Computed values

At the PBEsol level, NaBaSF [P4/nmm, tetragonal] (uniaxially strained by +3.6% along [001], zero transverse strain) shows a total energy per atom referenced to zero strain of 5.307 meV atom⁻¹ and a stress along the uniaxial loading direction (positive for tension) of 2.138 GPa.
According to PBEsol, NaGaO2 [I-42d, tetragonal] ((100)-plane biaxial strain: -3%) has a total energy per atom referenced to zero strain of 9.809 meV atom⁻¹ and a mean in-plane stress σ∥ (positive = tensile) of -4.205 GPa.
According to MS0, gamma-Si3N4 (+1.6% uniaxial deformation along [001]) has a total energy per atom referenced to zero strain of 3.106 meV atom⁻¹ and a stress along the uniaxial loading direction (positive for tension) of 7.235 GPa.
At the r2SCAN+SOC level, dolomite-type BaB2SnO6 ((0001)-plane biaxial strain: -0.5%) shows a total energy per atom referenced to zero strain of 0.388 meV atom⁻¹ and a mean in-plane stress σ∥ (positive = tensile) of -0.963 GPa.
At the optB88-vdW level, MgZn2O3 [P3m1, trigonal] (+3% (0001) biaxial strain, out-of-plane dimension fixed) shows a total energy per atom referenced to zero strain of 18.68 meV atom⁻¹ and a mean in-plane stress σ∥ (positive = tensile) of 7.730 GPa.
At the LDA level, TlInZnSiTe4 [I222, orthorhombic] (+1% uniaxial deformation along [100]) shows a total energy per atom referenced to zero strain of 0.476 meV atom⁻¹ and a stress along the uniaxial loading direction (positive for tension) of 0.609 GPa.
At the PET-OMAD-S (machine-learned potential) level, Si3CGe2 [I-4m2, tetragonal] (-3.6% uniaxial deformation along [110]) shows a total energy per atom referenced to zero strain of 7.330 meV atom⁻¹ and a stress along the uniaxial loading direction (positive for tension) of -3.672 GPa.
At the Stillinger-Weber (force field) level, ZnS [P3m1, trigonal] ((10-10)-plane biaxial strain: +2%) shows a total energy per atom referenced to zero strain of 4.445 meV atom⁻¹ and a mean in-plane stress σ∥ (positive = tensile) of 1.798 GPa.
According to r2SCAN+D3(BJ), TiSnS4 [P3m1] (-3% biaxial strain in the (0001) plane, other dimensions held) has a total energy per atom referenced to zero strain of 23.09 meV atom⁻¹ and a mean in-plane stress σ∥ (positive = tensile) of -6.190 GPa.
At the MACE-MPA-0 (machine-learned potential) level, epsilon-Cu3Sn [Pmmn] (-3.6% biaxial strain in the (010) plane, other dimensions held) shows a total energy per atom referenced to zero strain of 32.59 meV atom⁻¹ and a mean in-plane stress σ∥ (positive = tensile) of -11.28 GPa.
At the Tersoff (force field) level, wurtzite BeO [P63mc] (+6.75% shear strain between [1-100] and [11-20]) shows a total energy per atom referenced to zero strain of 19.09 meV atom⁻¹ and a shear stress of 12.46 GPa.
According to GFN1-xTB (tight binding), 6H-SiC [P63mc] (-0.5% biaxial strain in the (10-10) plane) has a total energy per atom referenced to zero strain of 0.807 meV atom⁻¹ and a mean in-plane stress σ∥ (positive = tensile) of -2.297 GPa.
At the rev-vdW-DF2 level, fluorite-type SrCl2 [Fm-3m] (-2.4% uniaxial strain along [110]) shows a total energy per atom referenced to zero strain of 1.663 meV atom⁻¹ and a stress along the uniaxial loading direction (positive for tension) of -0.757 GPa.
According to PET-OMAD-S (machine-learned potential), SrCaAl2Si2O8F2 [C2, monoclinic] ((010)-plane biaxial strain: -1.5%) has a total energy per atom referenced to zero strain of 4.097 meV atom⁻¹ and a mean in-plane stress σ∥ (positive = tensile) of -4.040 GPa.
At the MACE-MPA-0 (machine-learned potential) level, Cs2AgCl7 [I4/mmm, tetragonal] (+0.8% uniaxial deformation along [001]) shows a total energy per atom referenced to zero strain of 0.280 meV atom⁻¹ and a stress along the uniaxial loading direction (positive for tension) of 0.322 GPa.
According to r2SCAN+rVV10, NiO2F2 [P-1, triclinic] (+2.4% uniaxial deformation along [010]) has a total energy per atom referenced to zero strain of 1.633 meV atom⁻¹ and a stress along the uniaxial loading direction (positive for tension) of 2.014 GPa.
According to PBEsol, K4HClBr2 [P2/m, monoclinic] ((001)-plane biaxial strain: +0.75%) has a total energy per atom referenced to zero strain of 0.260 meV atom⁻¹ and a mean in-plane stress σ∥ (positive = tensile) of 0.177 GPa.
According to PBEsol, AlAs [P42/mnm, tetragonal] (-1.2% uniaxial deformation along [110]) has a total energy per atom referenced to zero strain of 0.726 meV atom⁻¹ and a stress along the uniaxial loading direction (positive for tension) of -0.790 GPa.
At the PBEsol level, BaB2HfO6 [R-3, rhombohedral] (-1% uniaxial deformation along [11-20]) shows a total energy per atom referenced to zero strain of 0.676 meV atom⁻¹ and a stress along the uniaxial loading direction (positive for tension) of -1.657 GPa.
At the PET-OMAD-S (machine-learned potential) level, corundum-type Ga2O3 ((10-10)-plane biaxial strain: +3%) shows a total energy per atom referenced to zero strain of 18.59 meV atom⁻¹ and a mean in-plane stress σ∥ (positive = tensile) of 9.834 GPa.
At the PBEsol level, BeCdO2 [I-42d, tetragonal] (uniaxially strained by +2% along [100], zero transverse strain) shows a total energy per atom referenced to zero strain of 2.982 meV atom⁻¹ and a stress along the uniaxial loading direction (positive for tension) of 4.811 GPa.
At the SevenNet-0+D3(BJ) (machine-learned potential) level, orthorhombic Sb2Se3 [Pnma, orthorhombic] (-3% (010) biaxial strain, out-of-plane dimension fixed) shows a total energy per atom referenced to zero strain of 10.11 meV atom⁻¹ and a mean in-plane stress σ∥ (positive = tensile) of -2.316 GPa.
According to PET-OMat-S (machine-learned potential), Ti2Sn [P63/mmc, hexagonal] ((0001)-plane biaxial strain: -1.5%) has a total energy per atom referenced to zero strain of 8.031 meV atom⁻¹ and a mean in-plane stress σ∥ (positive = tensile) of -4.799 GPa.
According to r2SCAN, HfSeH2 [Pmn21, orthorhombic] (uniaxially strained by +2% along [100], zero transverse strain) has a total energy per atom referenced to zero strain of 3.390 meV atom⁻¹ and a stress along the uniaxial loading direction (positive for tension) of 4.433 GPa.
At the PBEsol level, LiCaRuGa3 [R3m, rhombohedral] ((0001)-plane biaxial strain: +1.5%) (remark: doubtful: two programs disagree under PBEsol) shows a total energy per atom referenced to zero strain of 3.444 meV atom⁻¹.
At the r2SCAN level, B1 BaO (sheared by +3% between the [001] and [110] axes) shows a total energy per atom referenced to zero strain of 2.074 meV atom⁻¹ and a shear stress of 1.035 GPa.
At the r2SCAN+D3(BJ) level, HfSn2Se6 [R-3] (+2.4% uniaxial strain along [11-20]) shows a total energy per atom referenced to zero strain of 4.140 meV atom⁻¹ and a stress along the uniaxial loading direction (positive for tension) of 2.083 GPa.
At the PBEsol level, β-HgS ((001)-plane biaxial strain: +1%) shows a total energy per atom referenced to zero strain of 0.577 meV atom⁻¹ and a mean in-plane stress σ∥ (positive = tensile) of 0.390 GPa.
At the WC level, Al2BP3 [P3m1] (+3% uniaxial strain along [0001]) shows a total energy per atom referenced to zero strain of 10.12 meV atom⁻¹ and a stress along the uniaxial loading direction (positive for tension) of 6.166 GPa.
According to CHGNet 0.3.0 (machine-learned potential), rock-salt ZrC (-1% uniaxial deformation along [111]) has a total energy per atom referenced to zero strain of 1.237 meV atom⁻¹ and a stress along the uniaxial loading direction (positive for tension) of -2.757 GPa.
At the MACE-MPA-0 (machine-learned potential) level, Na3In2GaO6 [P-31m] (-2% uniaxial strain along [0001]) shows a total energy per atom referenced to zero strain of 3.163 meV atom⁻¹ and a stress along the uniaxial loading direction (positive for tension) of -4.143 GPa.
According to r2SCAN, Ca4SeTe3 [Cmmm, orthorhombic] (-3% uniaxial deformation along [010]) has a total energy per atom referenced to zero strain of 8.955 meV atom⁻¹ and a stress along the uniaxial loading direction (positive for tension) of -3.277 GPa.